At the r2SCAN meta-GGA level, substitutional F on the O site in amorphous In-Ga-O (In:Ga = 2:1) (Q = +1, fluoride ion, CN = 3, r(Ga–F) = 2.00 Å, r(In–F) = 2.13/2.46 Å) (remark: a learned potential made the glass) shows a highest harmonic frequency from a partial Hessian of the defect atoms only of 417 cm-1 and a net charge on that F (Bader partitioning) of -0.79 e.
At the ωB97M-V/SMD//B3LYP-D4 level, the second transition state in the aqueous cleavage of the Ga-N bond of Ga(OH)2(H2O)-NHGa(OH)2(H2O) (a cluster model of GaN) by NH2OH (by its O) (3 further explicit waters, etchant at 1 mol/L, a path on which the metal first binds the new group; at this point: Ga-N breaks) shows a WBI of the Ga–N bond to the leaving group of 0.18, an intrinsic atomic orbital (IAO) charge on the Ga center of 1.29 e and an IAO-derived partial atomic charge on the N being displaced of -0.98 e.
At the r2SCAN ΔSCF level, an In atom (neighbours O at 2.02, 2.12, 2.14, 2.17 and 2.26 Å; nearest metal Zn at 3.02 Å) in amorphous In-Ga-Zn oxide (In:Ga:Zn = 1:1:4) (defect-free, quenched sample 2) (remark: not checked against measurements; a learned potential made the glass) shows an In 3d BE shift vs. mean In BE of the defect-free film of -0.21 eV.
At the r2SCAN+rVV10 level, a C atom (bonded to 2 H, N and C) of intact adsorbed HNEtMe on bare NiSi(010), in the setting Pnma, whose b is the shortest axis (coverage 0.89 per nm²) (remark: the thin slab distorts; the surface is metastable, as it has a lower form) shows a bond length d(C-H) of 1.09 Å, a bond length d(C-N) of 1.50 Å, a d_C-C of 1.51 Å and a Δz above the uppermost heavy atom of the adsorbate-free surface of 2.4 Å.
According to r2SCAN+rVV10 with HSE06 band edges, interstitial Ta in zinc-blende InAs (space group F-43m) (with the pure elements as reservoirs) (remark: a lower state may be missing; an unsure finite-size correction; not checked against measurements) has a midgap formation energy of 2.78 eV and a defect charge state q (E_F at midgap) of 4 e.
At the PBE0-D4//rev-vdW-DF2 level, solid C12H27B (SMILES CC(C)(C)B(C(C)(C)C)C(C)(C)C) (molecular crystal, space group P63) (remark: the same calculation in rev-vdW-DF2 missed its lab check on differences between like compounds) shows an electronic sublimation energy (no vibrational corrections) of 60.6 kJ mol⁻¹, a molar sublimation enthalpy Δ_subH_m(298 K) of 57.6 kJ mol⁻¹ and a DFT-D4 dispersion term in the electronic sublimation energy of 75.6 kJ mol⁻¹.
According to PBE0-D3(BJ)/SMD//B3LYP-D4, the aqueous reaction HF + SiF2(SiH3)2 → SiF3(SiH3) + SiH4 (undissociated molecules at 1 mol/L in pure water, no explicit solvent) (remark: checked against only a few measurements; the continuum hydrates HF too weakly) has a reaction Gibbs energy Δ_rG at 25 °C of -135.7 kJ mol⁻¹.
According to ωB97M-V without VV10//ωB97X-D3(BJ), gaseous Sb(OH) (name: hydroxoantimony) (remark: not checked against measurements) has a mean static electronic polarisability of 7.19 Å^3.
According to ωB97M-V//ωB97X-D3(BJ), C3H8⁺ → C2H5⁺ + CH3 (gas phase) (parent molecule: propane) (remark: not checked against measurements) has a reaction energy for dissociation at 0 K of 1.08 eV.
According to r2SCAN meta-GGA, an In atom (bonded to 5 O; 3.80 Å from the defect) at interstitial H (charge -1; as H on metal; nearest metals In at 1.8 Å, In at 1.9 Å, Zn at 2.8 Å, Zn at 3.0 Å and Zn at 3.3 Å) in low-density a-InGaZnO4 (ρ = 5.24 g/cm³) (remark: such values missed their lab check, which had only other elements; a learned potential made the glass; usually not the lowest form at this charge; includes a lasting rearrangement of the glass; the sign means little, as η is near 1) has a ¹¹⁵In nuclear quadrupole coupling constant (C_Q) of -245 MHz and a η (EFG) of 0.96.
At the HSE06 ΔSCF on r2SCAN geometries level, Sn(Zn) in wurtzite zinc(II) oxide (charge +2, atom: Zn with 4 O at 1.93 to 2.09 Å, 3.3 Å from the defect) (remark: such values missed their lab check, which had only other elements) shows a change in zinc 2p binding energy from its perfect-crystal value of 1.05 eV.
At the r2SCAN meta-GGA level, hexagonal wurtzite Al0.75Sc0.25N having Mg on 6.25% of its cation sites and compensating vacancies on 2.08% of its N sites (0 GPa, one Al33Sc12Mg3N47 quasirandom supercell, spatially uniform +P to −P switching through P6_3/mmc) (remark: not checked against measurements) shows a ferroelectric switching barrier of 99.3 meV per formula unit and an end-point energy difference of the switching path (final minus initial) at fixed dopant arrangement of 9.5 meV per formula unit.
At the HSE06 hybrid DFT level, Pt(i) in cubic indium(III) oxide (using elemental reference phases for the atomic chemical potentials) (remark: a lower state may be missing; a hybrid suits this metal reservoir poorly; not checked against measurements) shows a midgap formation energy of 2.60 eV, a defect charge state q (E_F at midgap) of 2 e, a formation energy (charge +4, Fermi level at VBM) of -2.54 eV and a formation energy (charge +2, Fermi level at VBM) of -0.01 eV.
At the rev-vdW-DF2//r2SCAN+rVV10 level, SF4 on the Si(100)-(2×1):Cl surface, one Cl on every dimer atom (molecularly adsorbed at 0.85 per nm²) (remark: not checked against measurements; at best metastable, as a reacted form is lower in r2SCAN+rVV10) shows an electronic adsorption energy ΔE_ads, exothermic negative of -0.19 eV.
At the rev-vdW-DF2//r2SCAN+rVV10 level, the reaction HfCl4 → HfCl3* + Cl* at a full inhibitor layer of acetylacetone (enol) (bound by Hacac → C5H7O2* + H*; 2.6 per nm²) on bare C54 TiSi2(001) surface (in-plane cell area 1.57 nm²) (remark: not checked against measurements; other bonds change too; the inhibitors move aside, over an unknown barrier; the slab has a lower form) shows a ΔE_rxn (separated reactants → adsorbed products) of 0.22 eV.
According to transition-state theory with Eckart tunneling on ωB97M-V//ωB97X-D3(BJ), the gas-phase silylation WH2Cp2 + SiH4 → WH(SiH3)Cp2 + H2 (remark: not checked against measurements) has a log10 k_HPL at 100 °C (k in cm³/molecule/s) of -43.5, a log10 k_HPL at 200 °C (k in cm³/molecule/s) of -37.3, a log10 k_HPL at 300 °C (k in cm³/molecule/s) of -33.2 and a log10 k_HPL at 400 °C (k in cm³/molecule/s) of -30.2.
According to r2SCAN + a Boltzmann size-effect model, ZrAu3 (space group Pmmn, no. 59) (orientation-averaged, single crystal, fully diffuse surfaces, a < b) (remark: not checked against measurements; its bulk resistivity comes from a calculation that missed its lab check) has a film resistivity ρ at t = 5 nm, T = 295 K of 47.3 micro-ohm cm, a film resistivity ρ at t = 10 nm, T = 295 K of 39.2 micro-ohm cm, a film resistivity ρ at t = 20 nm, T = 295 K of 35.2 micro-ohm cm and a film resistivity ρ at t = 50 nm, T = 295 K of 32.9 micro-ohm cm.
According to harmonic transition-state theory on rev-vdW-DF2, the elementary step CH2NH2* + * → CHNH2* + H* on TaSi2(10-12) with Si termination (remark: this method missed its lab check on barriers; the surface itself rearranges) has a log10 of the reverse rate coefficient in s⁻¹ per surface site at 300 °C, for unit coverages of the reacting species of 5.4.
According to HSE06 hybrid DFT, v(O) in cubic scandia (lowest-energy configuration for each charge state) (remark: not checked against measurements) has a P_min (q = 0), lowest principal value of the elastic dipole tensor P_ij (P > 0 for expansion) of -0.3 eV, an intermediate eigenvalue of the elastic dipole tensor in charge state 0 (positive for lattice expansion) of -0.1 eV and a maximum eigenvalue of the elastic dipole tensor P_ij for q = 0 (positive = expansive) of 0.9 eV.
According to RPBE, the exchange of a solute Ti atom with a neighboring Au vacancy in gold (Au) (space group Fm-3m, no. 225) (2.92 Å hop along (0, 0.5, 0.5) in fractional coordinates) (remark: not checked against measurements; sensitive to the k-points; not relaxed in its magnetic state) has an activation barrier for the jump of 0.84 eV.
At the r2SCAN+rVV10 on r2SCAN geometries level, cleavage fracture on (310) planes in iridium (Ir) (space group Fm-3m, no. 225) (cut with steps, periodic cell with sides 7.19 and 7.19 Å and included angle 115°) (remark: not checked against measurements) shows a relaxed W_sep (two-surface total, lowest-energy r2SCAN geometry found) of 7.48 J/m².
According to DD-RSH-CAM, Au(i) in m-hafnia (remark: a lower state may be missing; the carriers may be the host's own; a charge may not be stable; this method missed its lab check on levels) has a zero-phonon energy for electron capture at a centre of charge +2 of 3.98 eV, a Franck–Condon shift for electron capture at charge +2 of 1.70 eV, an average phonon energy for electron capture in charge state +2 of 62 meV, a classical barrier for electron capture by multiphonon emission at a center of charge +2 of 0.76 eV, a peak emission energy E_em for electron capture at charge +2 (if radiative) of 2.28 eV and a FWHM at room temperature of the luminescence from electron capture by a centre of charge +2 of 0.84 eV.
According to r2SCAN on HSE06 geometries, C(Al)-v(Al) in sapphire (aluminum oxide) (charge +3, spin 5/2, about C1 symmetry, nucleus: O with 4 Al at 1.86 to 2.07 Å, 2.46 Å from the atom with the most spin) has a ¹⁷O quadrupolar coupling constant C_Q of -1.14 MHz and an atomic spin population (Voronoi partitioning) of 0.181 electrons.
According to ωB97M-V/SMD//B3LYP-D4 with no outer waters, [In(C2H4NO2)(H2O)4]²⁺ dissolved in water (octahedral, singlet, ligand bound by 1 O on N and 1 carbonyl O, protonated at amide N; ligand, in any protonation state: acetohydroxamate) has an In charge in Knizia's intrinsic atomic orbital scheme of 1.68 e, an intrinsic atomic orbital charge on the acetohydroxamate ligand of -0.44 e, a mean q_IAO per H₂O ligand of 0.19 e and a net atomic charge of the most positive H from IAO population analysis of 0.450 e.